PtSnTiS6 in Cm
functional: r²SCAN+SOC
remark: doubtful
hole mass (harmonic mean over directions): 0.566 m_e

Pt3Si in Pnma, (100)-oriented surface, 13.8 Å thick layer
functional: optB88-vdW
remark: doubtful: it includes the strain energy of another functional's geometry
surface energy: 1.9 J/m2

TaHf2Te6 in C2/m
functional: r²SCAN+D3(BJ)
mean distance from Hf to its 6 nearest neighbours: 2.867 Å

Pt2Ta in Immm
functional: PET-MAD-S 1.6 (machine-learned potential)
lowest optical phonon at the zone centre (negative if imaginary): 101.6 cm⁻¹

Ti4HfN5 in Immm, (010)-oriented surface, 8.6 Å thick layer
functional: GGA-PBEsol
work function: 2.7 eV

LaCr2Si2C in P4/mmm, Sb substituting for Cr, 1 in 8
functional: rVV10
remark: doubtful: it includes the strain energy of another functional's geometry
substitution energy: 4.2 eV

Ga6AlAs4Sb3 in Cm, neutral Ga-on-As antisite (site 1 of 4), 42-atom cell
functional: TPSSh
remark: doubtful: the moment doesn't fit the electron count, so bands are partly filled on this k-mesh
net spin moment of the cell: 0.997 μB
largest spin moment on one atom: 0.069 μB

Al4Ga4Mg5 in I4/m
functional: r2SCAN meta-GGA
formation energy: -0.1 eV/atom

AlAuCaSr in Amm2, (010)-oriented surface, 6.5 Å thick layer
functional: HSE06 hybrid DFT
work function: 3.1 eV

GaCoRhNb in I-4m2, neutral Ga vacancy (VGa), 32-atom host supercell, chemical potentials taken from the elemental phases
functional: r2SCAN meta-GGA
formation energy: 2.2 eV

Ga3Pd2NiMg3 in P-62m
functional: GGA-PBEsol
remark: doubtful
density of states within about 0.4 eV of the Fermi level: 0.396 states/eV per atom

TcCoCl6 in P-31m, neutral antisite Tc on the Cl sublattice (TcCl), 24-atom simulation cell
functional: MGGAC
remark: doubtful
calculated widest gap near the Fermi level: 0.517 eV
calculated gap between filled and empty levels: 0.059 eV

ScNi4Ga in F-43m, Au substituting for Ni, 1 in 16
functional: GGA-PBEsol
substitution energy: 0.5 eV

CrTa2 in I4/mmm, Ti substitutional on Cr (TiCr), substituted fraction x = 1/9
functional: GGA-PBEsol
density of states within about 0.4 eV of the Fermi level: 1.131 states/eV per atom

AuPd4La2Sb3 in C222, Bi substitutional on Sb (BiSb) (4-fold site), substituted fraction x = 1/9
functional: r²SCAN+SOC
density of states within about 0.4 eV of the Fermi level: 0.433 states/eV per atom

TaLaN2O in Pbcm
functional: GGA-PBEsol
electron effective mass: 0.77 m_e

NbTi5C6 in P2/m, neutral Nb-on-Ti antisite (site 2 of 3), 24-atom cell, from the pure elements
functional: MACE-MPA-0 (machine-learned potential)
formation energy: 0.5 eV

AlGaAsSb in R3m, Zn substitutional on Ga (ZnGa) (next to 4 As), substituted fraction x = 1/8
functional: DFT-LDA
remark: doubtful: it includes the strain energy of another functional's geometry
substitution energy: 0.4 eV

InHgAsSe in R3m, Ti substitutional on In (TiIn), substituted fraction x = 1/7
functional: DFT-LDA
net spin moment of the cell: 0.901 μB
largest spin moment on one atom: 0.595 μB

ZrWTi3C5 in R3m, neutral C vacancy (site 1 of 5), 40-atom cell
functional: r2SCAN meta-GGA
mean outward shift of the defect site's first shell of neighbours: 0.090 Å
largest shift of a host atom: 0.108 Å

ZrCuBr6 in C2, neutral H interstitial (H_i), 32-atom simulation cell
functional: r²SCAN+D3(BJ)
largest shift of a host atom: 1.140 Å

IrLi2Na2O4 in C2/m
functional: DFT-LDA
magnetic moment: 0.1 μB/atom

MnPt12In3 in P4/mmm, Al substituting for In (site 1 of 2), 1 in 6
functional: r²SCAN-L
density of states within about 0.4 eV of the Fermi level: 0.683 states/eV per atom
spin polarisation near the Fermi level: 10.74 %
net spin moment of the cell: 8.151 μB
largest spin moment on one atom: 3.813 μB

Pt2YCa in P4/mmm, (110)-oriented surface, 7.3 Å thick layer
functional: r2SCAN meta-GGA
mean distance to the nearest neighbour: 2.911 Å
distance between the film's outermost nuclei: 5.043 Å
shortest distance between two atoms: 2.808 Å